B3LYP-D4/C-PCM with no outer waters gives the [Rh(SO4)(H2O)5]⁺ cation in water (octahedral, singlet, ligand bound by 1 sulfuryl O; ligand, in any protonation state: sulfate) a Rh–sulfuryl O bond length of 2.011 Å, a shortest Rh–O_w bond distance of 2.039 Å and a largest Rh–O_w bond distance of 2.077 Å.